Simulation summary

[r2SCAN] Sc₃AgS (Pnma, orthorhombic): magnetization M = 0.00 Bohr magnetons per atom